compound & system & theory & remark & result \\
\hline
baddeleyite-type hafnium dioxide & N$_\text{i}$–Si$_\text{Hf}$, charge -1, on the O site with 4 Hf at 2.14 to 2.25 Å, atom: N with 1 O at 1.45 Å, 1 Si at 1.76 Å and 2 Hf at 2.22 to 2.57 Å, part of the defect & HSE06 ΔSCF on r2SCAN geometries & such values missed their lab check & N 1s binding energy minus that of nitrogen substituting for oxygen in charge state -1 2.65 eV \\
In-Ga-Zn oxide (amorphous, 1:2:1 metal atomic ratio) & Ga atom (bonded to 4 O; to 5 O without the defect; 2.68 Å from the defect) at an O vacancy holding one H (charge +1; as H on metal; the missing O was bonded to 3 Ga; nearest metals Ga at 1.7 Å, Ga at 2.7 Å, Zn at 3.2 Å, Ga at 3.3 Å and Zn at 3.5 Å) & HSE06 on r2SCAN geometries & such values missed their lab check; a learned potential made the glass & ⁷¹Ga quadrupolar coupling constant C_Q -15.2 MHz \\
Y-doped zinc-blende Al$_{0.83}$Sc$_{0.17}$N (2.08% of cations replaced) & relaxed lattice parameters and positions (zero stress), one Al$_{39}$Sc$_{8}$YN$_{48}$ SQS, no configurational averaging & r2SCAN+rVV10 & - & effective coordination number of Al 4.0; mean bond distance of Al to its bonded neighbours 1.904 Å; effective coordination number of Sc 4.0; mean bond distance of Sc to its bonded neighbours 2.062 Å; effective coordination number of Y 4.0; mean bond distance of Y to its bonded neighbours 2.181 Å \\
formation of CH$_{3}$CH(CH$_{3}$)CH$_{3}$* and Al* from Al(CH$_{3}$CH(CH$_{2}$)CH$_{3}$)* and H* on the Al/Rh-terminated (110) surface of RhAl & - & harmonic transition-state theory on RPBE//rev-vdW-DF2 & - & common logarithm of the rate constant of the forward reaction in s⁻¹ per site, at 200 °C and unit coverages -6.5; common logarithm of the rate constant of the forward reaction in s⁻¹ per site, at 300 °C and unit coverages -3.1; common logarithm of the rate constant of the forward reaction in s⁻¹ per site, at 400 °C and unit coverages -0.7; log₁₀(k_−1/s⁻¹), reverse step, per site with θ = 1 for each reacting adsorbate, T = 300 °C 3.4 \\
iPrOH adsorbed on Si(111), with one H on each top Si atom & coverage 0.87 × 10¹⁴ cm⁻², molecular state & RPBE-D3//r2SCAN+rVV10 & not checked against measurements & adsorption energy E$_{ads}$ (negative = exothermic) -0.26 eV \\
gas-phase dissociative electron attachment e⁻ + Ta(vinyl)F4 → Ta(vinyl)F3⁻ + F & - & B2GP-PLYP-D3(BJ)//ωB97X-D3(BJ) & not checked against measurements & thermodynamic threshold (T = 0 K) 4.88 eV \\
aqueous cleavage of the Si-C bond of Si(OH)3-CH2Cl (a cluster model of a low-k film, as made or after a plasma) by acid hydrolysis with H3O⁺ & 1 M etchant, +3 explicit H2O, direct reaction, no adduct formed & DLPNO-CCSD(T)/CBS//B3LYP-D4 plus ωB97M-V/SMD solvation & this method missed its lab check; the change with temperature is unreliable; probably too high, as the hydronium must stay beside the bond & base-10 logarithm of the per-bond Eyring rate in s⁻¹ at 80 °C and an etchant concentration of 1 mol L⁻¹ -19.5; base-10 logarithm of the per-bond Eyring rate in s⁻¹ at 160 °C and an etchant concentration of 1 mol L⁻¹ -15.4 \\
tetragonal (P42/nmc) HfO2 with Si on 6.25% of the cation sites & clamped to the polar phase's (111) plane at +1% biaxial strain, in its own lowest orientation, one quasi-random Hf30Si2O64 cell & DFT (r2SCAN) & the same calculation in r2SCAN+rVV10 missed its lab check; the tetragonal cell is distorted, and is tetragonal only on average & total energy difference with respect to the Pca2_1 ferroelectric film -17.9 meV per formula unit \\